Simulation summary

We ran HSE on LiNbO3-type SnZnO3 and found that its calculated minimum direct band gap is 3.15 eV. In the lab, it shows a band gap of 3.4 eV.
We ran G0W0 from r²SCAN on Zr4Ni3S8 (P3m1, #156) (start: r²SCAN, carriers: electrons) and found that its smallest principal electron effective mass (G₀W₀) is 0.87 m_0, its electron effective mass m* from one-shot GW along the axis of largest mass is 1.24 m_0, its assured G0W0 electron DOS effective mass is 3.61 m_0, its G₀W₀ conduction-band complexity factor is 7.2 and its assured n-type complexity factor calculated with G0W0 is 6.1.
We ran HSE on FeCuLa2O6 (R-3, #148) and found that its atomic volume is 12 A^3/atom.
We ran r²SCAN+rVV10 on Mg2NaKH2F4 (P4/mmm, #123) and found that its mass density is 2.62 g/cc, its E_hull (compound itself excluded from the hull) is 39 meV atom⁻¹ and its crystal binding energy relative to isolated atoms is 3.86 eV per atom.